Simulation summary

| crystal | space group | case | method | remark | result |
|---|---|---|---|---|---|
| wurtzite gallium mononitride | No. 186 | Mn_Ga–V_Ga, charge -2, spin 3/2, about Cs symmetry, nucleus: Ga with 4 N at 1.92 to 1.96 Å, 3.17 Å from the atom with the most spin, mean of 2 alike | PBEsol on HSE06 geometries | may be spin-contaminated; the isotropic part lacks core polarization | isotropic hf interaction constant a of ⁶⁹Ga 53.5 MHz; b(⁶⁹Ga) (axial hf term, A∥ = a + 2b) 3.08 MHz |
| 4H-carborundum | - | Ga_Si–Si_C, 4H polytype, charge 0, spin 1/2, on the hexagonal site of Si and the quasi-cubic site of C, about Cs symmetry, nucleus: C with 4 Si at 1.86 to 1.89 Å, 6.19 Å from the atom with the most spin, mean of 2 alike | hybrid DFT (HSE06) | - | A_iso(¹³C) 6.45 MHz; dipolar ¹³C hyperfine coupling constant T (A∥ = a_iso + 2T) 3.16 MHz; net spin within the atom's Voronoi cell 0.027 electrons; s-projected spin magnetization within the atom's PAW sphere 0.002 electrons; p contribution to the site's PAW-sphere spin magnetisation 0.017 electrons |
| supported Sn_4 cluster on bare TiC(100) | - | not reacted with the substrate | RPBE | the same calculation in r2SCAN+rVV10 missed its lab check | energy of the heaped or upright form relative to the flat-lying form 2.01 eV |
| amorphous Ga-Zn-O with Ga:Zn = 1:5 | - | O atom (bonded to 4 Zn; 2.99 Å from the defect) at an O vacancy with one H 2.1 Å away (charge -1; as H on metal; the missing O was bonded to 1 Ga and 2 Zn; the metals nearest to the vacant site are Ga at 1.4 Å, Zn at 1.7 Å, Zn at 1.7 Å, Zn at 2.9 Å and Ga at 3.2 Å) | DFT (r2SCAN) | such values missed their lab check; a learned potential made the glass; metals trap two of the electrons, and in HSE06 such forms are almost never as stable as charge +1 | ¹⁷O quadrupole coupling constant (C_Q) -1.73 MHz; EFG asymmetry parameter η 0.25 |